When K2Ac3Te4 (P-3m1) is calculated with r²SCAN+rVV10, the total magnetic moment per atom is 0.00 μB/atom.

When the cesium rubidium zirconium fluoride CsRbZrF6 (R3) is calculated with DFT (r2SCAN), the total magnetic moment per atom is 0.00 μB/atom.

When CuMn2Cl6 (C2/m) is calculated with DFT-PBE, the total magnetic moment per atom is 0.00 μB/atom.

We ran DFT (r2SCAN) on ZnFe4S5 (P4/n) and found that its total magnetic moment per atom is 0.00 μB/atom.

When the calcium manganese tin oxide Ca2MnSnO6 (P2_1/c) is calculated with r²SCAN+U, the total magnetic moment per atom is 0.30 μB/atom.

We ran r²SCAN+U on the chromium niobium oxide Cr2NbO6 (P4_2/mnm) and found that its total magnetic moment per atom is 0.56 μB/atom.

We ran DFT-PBE on the iridium silicide IrSi2 (Fm-3m) and found that its total magnetic moment per atom is 0.00 μB/atom.

We ran r²SCAN+U on LiCrCl2F (C2/c) (remark: the magnetic order is undecided) and found that its total magnetic moment per atom is 0.00 μB/atom.

We ran DFT (r2SCAN) on the sodium lanthanum selenide NaLa3Se5 (P6_3/mcm) and found that its total magnetic moment per atom is 0.00 μB/atom.

When the potassium iron gold iodide K2FeAuI6 (P2_1/c) is calculated with r²SCAN+rVV10, the total magnetic moment per atom is 0.00 μB/atom.

When sodium nickel oxide (NaNiO2) (Imma) is calculated with r²SCAN+U (remark: the magnetic order is undecided), the total magnetic moment per atom is 0.17 μB/atom.

We ran DFT-PBE on rock-salt cadmium telluride (Fm-3m) and found that its total magnetic moment per atom is 0.00 μB/atom.

We ran DFT (r2SCAN) on intermetallic Fe2PtGa (P4/mmm) and found that its total magnetic moment per atom is 1.41 μB/atom.

Experiment gives CoPd3 (phase not stated) a saturation moment per atom of 0.85 μB (extrapolated to 0 K and infinite field, magnetic induction). When intermetallic CoPd3 (Pm-3m) is calculated with DFT-PBE, the total magnetic moment per atom is 0.77 μB/atom.

When the cesium bismuth indium oxide CsBiIn2O6 (P6_3/m) is calculated with DFT (r2SCAN), the total magnetic moment per atom is 0.00 μB/atom.

We ran DFT (r2SCAN) on α-bismuth niobate and found that its total magnetic moment per atom is 0.00 μB/atom.

We ran DFT (r2SCAN) on CsSbTeO6 (Imma) and found that its total magnetic moment per atom is 0.00 μB/atom.

When Tl2HgTe4 (I-42d) is calculated with r²SCAN+rVV10, the total magnetic moment per atom is 0.00 μB/atom.

We ran DFT (r2SCAN) on sodium sulfide (Na2S) (P6_3/mmc) and found that its total magnetic moment per atom is 0.00 μB/atom.

When the zinc manganese ruthenium oxide Zn2Mn3RuO8 (P-1) is calculated with DFT (r2SCAN) (remark: the magnetic order is undecided), the total magnetic moment per atom is 0.21 μB/atom.

When GdScBi (I4/mmm) is calculated with DFT (r2SCAN), the total magnetic moment per atom is 2.98 μB/atom.

When the cesium gallium chloride CsGa2Cl7 (C2) is calculated with DFT-PBE, the total magnetic moment per atom is 0.00 μB/atom.

We ran HSE06+D3 on Ba2PbI6 (P-62m) and found that its total magnetic moment per atom is 0.00 μB/atom.

We ran DFT-PBE on intermetallic TiV2Al (Fm-3m) and found that its total magnetic moment per atom is 0.00 μB/atom.